DFT results

Within SevenNet-l3i5 (machine-learned potential), Zn₃PbSn₂P₆ (zinc lead tin phosphide) [P4̄m2] ((100)-plane biaxial strain: -2.4%) is found to have a volume of 23.2 Å³ per atom.